Computed values

Task: estimate the r2SCAN+rVV10 result for the (10-10) surface of Cd(OH)Cl (P63mc) (ending in half a plane of O2H2 over CdCl).
Answer: filled surface states above valence top 0.50 eV and tensile surface stress averaged over directions 0.5 N/m

Task: estimate the r2SCAN+rVV10 with HSE06 band edges result for Be_B in Tl3BSe3 (P21/m).
Answer: transition level above valence band (0/-1) 0.01 eV and transition level below conduction band (0/-1) 1.22 eV